DFT results

gaseous TaCl4(O2CH)⁺, doublet, cation of: tetrachloro(formato)tantalum by ωB97X-D3(BJ) => Hirshfeld charge q(Ta) 0.71 e, lowest net atomic charge on Cl from Hirshfeld population analysis 0.03 e, highest Hirshfeld charge on any Cl atom 0.11 e, Hirshfeld charge on the formato ligand 0.02 e, unpaired spin population on tantalum from Hirshfeld analysis 0.00, lowest Hirshfeld spin population among the chlorine atoms 0.00